| Formula | Symmetry | Method | Result |
|---|---|---|---|
| Ca2Rh3CuGe4 | P-4m2 | r2SCAN meta-GGA | electric field gradient V$_{zz}$ at Ca 1.20 ×10²¹ V/m²; EFG asymmetry parameter η at the Ca site 0.36; Ca quadrupolar coupling constant C$_{Q}$ (absolute value) 1.18 MHz; Ca NQR frequency ν$_{NQR}$ (highest line) 0.249 MHz; electric field gradient V$_{zz}$ at Cu 3.12 ×10²¹ V/m²; EFG asymmetry parameter η at the Cu site 0.00 |
| TmTiGe | P4/nmm | r2SCAN meta-GGA | electric field gradient V$_{zz}$ at Ti -0.35 ×10²¹ V/m²; EFG asymmetry parameter η at the Ti site 0.00; Ti quadrupolar coupling constant C$_{Q}$ (absolute value) 2.06 MHz; Ti NQR frequency ν$_{NQR}$ (highest line) 0.442 MHz; electric field gradient V$_{zz}$ at Ge 1.33 ×10²¹ V/m²; EFG asymmetry parameter η at the Ge site 0.00 |